With r2SCAN+rVV10, we obtain for Ca(ClO2)2 in Ccce a formation energy of -1.01 eV per atom. Experiment gives Ca(ClO2)2 (phase not stated) a formation enthalpy of -162.1 kcal/mol (298 K). With r2SCAN+D4, we obtain for GeAs2S in Pmmn a formation energy of -0.16 eV per atom.